{"compound": "wurtzite aluminium nitride", "system": "complex formed by the H interstitial and Hf on the Al site, charge +1, spin 1/2, about Cs symmetry, nucleus: N with 4 Al at 1.90 to 1.92 Å and 1 H at 2.05 Å, 2.05 Å from the atom with the most spin, mean of 2 alike", "method": "r2SCAN on HSE06 geometries", "remark": "this charge is never the stable one", "¹⁴N quadrupole coupling constant e²qQ/h [MHz]": 0.40, "local spin population from Voronoi analysis [electrons]": 0.086}